Computed values

At the r2SCAN level, v(Rb)^{0} (13-fold site) in CoRb5TeO2 (space group P4/mmm, no. 123) (36-atom cell) shows a net μ_spin per cell of 9 Bohr magnetons and a largest local magnetic moment (spin contribution) of 1.980 Bohr magnetons.
According to HSE06, a two-dimensional crystal of MnMg2Cl6 has a CBM depth below vacuum of 2.90 eV.
According to TPSS, PdTi5 (space group Cmmm, no. 65) (remark: doubtful: it includes the strain energy of another functional's geometry) has an enthalpy of formation of -0.18 eV atom⁻¹.
At the HISS level, Bi2MgTe4 (space group R-3m, no. 166) (remark: doubtful) shows a conduction-band effective mass of 0.16 m0.
According to PBEsol+DMFT, Ti4AlCNO (space group Imm2) has a max. long-lived d moment (PM state) of 0.073 Bohr magnetons, a highest instantaneous on-site magnetic moment of the d electrons of 1.545 Bohr magnetons and a m*/m_band of 1.177.
At the SevenNet-l3i5+D3(BJ) (machine-learned potential) level, CaSr2O3 (space group P-3m1, no. 164) shows an incompressibility of 91 GPa.
According to PBEsol, a (100)-oriented SnPd8As2 surface (space group P-1, no. 2) (8.9 Å film) has an E_vac − E_F of 4.86 eV.
According to r2SCAN, Hf(Sr) in Zn4SrGe3 (space group P4/mmm, no. 123) (12.5% Hf) has a lattice parameter a of 4.410 Å, a lattice parameter c of 7.882 Å, a mean distance between the dopant and its 16 nearest neighbours of 3.383 Å and a relative change in volume per atom of -0.419 %.